GGA-PBEsol predicts that a Ga3Al2P3Sb2(11-20) slab [R3m, rhombohedral] (film thickness 8.1 Å) has a CBM depth below vacuum of 4.21 eV.
HSE predicts that a neutral Rh-on-In antisite in LaRhIn [P31m] (27-atom cell, from the pure elements) (remark: doubtful: it includes the strain energy of another functional's geometry) has an energy of formation of 0.94 eV.
vdW-DF2 predicts that a Ba2Cu3Se2O2(100) slab [I4/mmm, tetragonal] (film thickness 4.0 Å) (remark: doubtful) has a density of states within about 0.2 eV of the Fermi energy of 0.446 states/eV per atom.
GGA-PBEsol gives a CoCu4Al5(100) slab [C2/m, monoclinic] (film thickness 10.0 Å) a work function φ of 4.19 eV.
r²SCAN gives PdNb2Te5Se [Cm, monoclinic] (remark: doubtful: it includes the strain energy of another functional's geometry) a heat of formation of -0.53 eV per atom.
DFT-LDA gives a silver dopant on a copper site in Cu2Cr3SbS8 [R-3m, rhombohedral] (site fraction 1/4) a density of states within about 0.4 eV of the Fermi energy of 0.419 states/eV per atom, a spin polarization near the Fermi level of 58.32 %, a net spin magnetic moment per cell of 15.18 μ_B and a max. atomic spin moment m_s of 2.559 μ_B.
GGA-PBEsol gives a RuGeSi(001) slab [P4/nmm, tetragonal] (film thickness 10.7 Å) a surface energy γ of 1.20 J/m^2.
r2SCANh predicts that a neutral scandium-site vacancy (next to 5 Cl and 1 Ni) in Sc7NiCl12 [R-3, rhombohedral] (cell size N_atoms = 40) has a net spin magnetic moment per cell of 1 μ_B and a max. atomic spin moment m_s of 0.630 μ_B.
GGA-PBEsol gives BaSrNiO4 [Cmcm, orthorhombic] a density of 6.184 g/cm3, a mean nearest-neighbour (NN) spacing of 2.103 angstrom, a lattice constant a of 5.454 angstrom, a b lattice parameter of 12.53 angstrom, a lattice constant c of 5.462 angstrom and a mean separation ⟨d⟩ between barium and its 9 closest neighbors of 2.682 angstrom.
r²SCAN predicts that an iridium dopant on a manganese site (next to 3 Al and 9 Mn) in gamma2-Mn5Al8 [R3m, rhombohedral] (site fraction 1/10) (remark: doubtful) has a net spin magnetic moment per cell of 27.18 μ_B.
HSE12s gives Sc5SiS4 [I4/m] a calculated VBM–CBM gap of 0.00 eV.
r²SCAN gives a CsAuTe(001) slab [Pmma, orthorhombic] (film thickness 14.5 Å) a surface energy γ of 0.10 J/m^2.
DFT-LDA gives a neutral interstitial carbon atom in Sc3O [P6322, hexagonal] (cell size N_atoms = 24) a density of states within about 0.4 eV of the Fermi energy of 1.141 states/eV per atom.
HSE gives a Fe2CoNi3(010) slab [Cmmm, orthorhombic] (film thickness 5.2 Å) (remark: doubtful: it includes the strain energy of another functional's geometry) a surface energy γ of 2.26 J/m^2.
vdW-DF3-opt2 predicts that LaYIn6 [P4/mmm, tetragonal] has a density of states within about 0.4 eV of the Fermi energy of 0.479 states/eV per atom.
GGA-PBEsol gives MgCdSeTe [R3m, rhombohedral] a K_0 of 43 GPa.
GGA-PBEsol gives L21-TiNi2Al a density of states within about 0.4 eV of the Fermi energy of 0.771 states/eV per atom.
GGA-PBEsol gives a Tl2GeF6(11-20) slab [P-3m1, trigonal] (film thickness 5.8 Å) a CBM depth below vacuum of 2.77 eV.
r²SCAN predicts that a MgAg2Zn(110) slab [Fm-3m, cubic] (film thickness 11.3 Å) has a surface energy γ of 0.97 J/m^2.
r2SCAN+D4 predicts that a B5N4P(100) slab [I-4, tetragonal] (film thickness 12.1 Å) has an IP of 5.34 eV.
r²SCAN predicts that HfTi2Mo9 [Immm] has a mean separation ⟨d⟩ between hafnium and its 14 closest neighbors of 2.955 angstrom.
GFN1-xTB (tight binding) predicts that a molybdenum dopant on a tungsten site (site 2 of 2) in TaNbW2Se8 [P3m1, trigonal] (site fraction 1/8) has a density of states within about 0.4 eV of the Fermi energy of 0.536 states/eV per atom.
optB86b-vdW gives a Ru4Ni(010) slab [Immm, orthorhombic] (film thickness 3.7 Å) a density of states within about 0.2 eV of the Fermi energy of 1.833 states/eV per atom.
r2SCAN+D3(BJ)-ATM predicts that a neutral bismuth-site vacancy (site 1 of 3) in Y4SbBi3 [P2/c, monoclinic] (cell size N_atoms = 32) (remark: doubtful: the average over energy may be far from the value at the Fermi level itself, and can even change the other way) has a density of states within about 0.4 eV of the Fermi energy of 0.212 states/eV per atom.
GGA-PBEsol predicts that TiIr2Ga [I4/mmm] (remark: without LO-TO splitting) has an ω_max(Γ) of 265 cm⁻¹.
DFT-LDA predicts that RhAuSn2 [P-3m1, trigonal] has a density of states within about 0.2 eV of the Fermi energy of 0.449 states/eV per atom and an average Fermi velocity of 8.038 10⁵ m/s.
DFT-LDA predicts that a neutral polonium-site vacancy in a sheet of RhPoBr (cell size N_atoms = 36) (remark: doubtful) has an IP of 4.98 eV.
mBEEF gives a two-dimensional crystal of AgBrCl [Cm, monoclinic] (4 monolayers) (remark: doubtful) a work function φ of 6.72 eV.
r2SCAN+rVV10 gives a Ca4PdAg(101) slab [P4/mcc, tetragonal] (film thickness 9.5 Å) a work function φ of 2.92 eV.
OFR2 gives Os substituting for Fe in VFeIrPt [Pmmm] (1 in 8) (remark: doubtful) a density of states within about 0.4 eV of the Fermi energy of 0.705 states/eV per atom, a spin polarization near the Fermi level of -40.66 %, a net spin magnetic moment per cell of 12.21 μ_B and a max. atomic spin moment m_s of 2.750 μ_B.
TM predicts that a neutral iodine interstitial in Sr2TlInI6 [R3, rhombohedral] (cell size N_atoms = 30) has a calculated maximum bandgap in the neighbourhood of the Fermi energy of 2.226 eV and a calculated electronic gap between occupied and empty levels of 0.173 eV.
MACE-MPA-0 (machine-learned potential) predicts that a HfNi2Te3(001) slab [C2/m, monoclinic] (film thickness 21.3 Å) has a surface energy γ of 0.37 J/m^2.